[r2SCAN meta-GGA] Cd2HgZnSe4 [Amm2], In substituting for Cd, 1 in 8: lattice parameter along the a axis = 4.274 Å, b-axis length = 8.574 Å, unit cell dimension c = 12.10 Å, average distance from the impurity site to the 4 nearest atoms = 2.647 Å, ΔV/V (per-atom volumes) = 1.236 %
[r²SCAN+rVV10] Bi2Te3-type In2Te3, Ta incorporated on the In sublattice, site fraction 1/14: lattice parameter along the a axis = 4.247 Å, unit cell dimension c = 30.10 Å, average distance from the impurity site to the 6 nearest atoms = 2.825 Å, ΔV/V (per-atom volumes) = 1.695 %
[r2SCAN meta-GGA] Al3In2P2Sb3 [Cm, No. 8]: lattice parameter along the a axis = 7.416 Å, b-axis length = 4.282 Å, unit cell dimension c = 17.71 Å
[r2SCAN meta-GGA] Pt5CdSi [P4/mmm]: lattice parameter along the a axis = 3.947 Å, unit cell dimension c = 7.127 Å, density ρ = 16.69 g/cm^3, average nearest-neighbor distance ⟨dNN⟩ = 2.544 Å, average bond length from Cd to its 12 closest atoms = 2.861 Å